Computed values

Compound  Symmetry  Theory  Remark  E$_{f}$ [eV atom⁻¹]  measured
tetragonal Zr$_{2}$Si  I4/mmm  DFT (LDA)  doubtful: it includes the strain energy of another functional's geometry  -0.75  Zr2Si (CuAl2 type, I4/mcm): formation enthalpy -50 kcal/mol (298 K)
monoclinic Mn$_{5}$Co$_{2}$  C2/c  DFT (r2SCAN)  -  0.40  -